Simulation summary

compound	symmetry	case	theory	result
Nd₂Cu₂Tl	#65	nonmagnetic calculation	r2SCAN meta-GGA	volumetric mass density 8.85 g cm⁻³; N(EF) 0.835 per eV per atom
LuBiSe₂	#166	-	r2SCAN+rVV10	net spin moment 0.00 μ_B/atom
α-SrSiO3	C2/c	-	G0W0 with spin-orbit coupling	computed band gap 7.83 eV
Sc₅O₆	#12	-	r2SCAN meta-GGA	rigidity modulus 106 GPa; elastic modulus 264 GPa
Ba₃Sn₂	#127	-	Meep, on r2SCAN+rVV10	wire-grid extinction ratio (ER) at λ = 365 nm 19.3 dB; transmittance of the wire-grid polariser at a wavelength of 365 nm 64 %
AlTi₂O₅	#12	nonmagnetic calculation	r2SCAN meta-GGA	computed lowest direct bandgap 0.28 eV
BaSnGe3O9	P-6c2	-	HSE06 hybrid DFT	computed lowest direct bandgap 5.00 eV
Y2CuGe3	Fmmm	-	r2SCAN meta-GGA	phonon-limited resistivity at 300 K along the most conductive direction (r2SCAN, with any spin-orbit correction) 41.04 uOhm cm; density × phonon-limited electrical resistivity at 300 K 328.5 μΩ cm g/cm³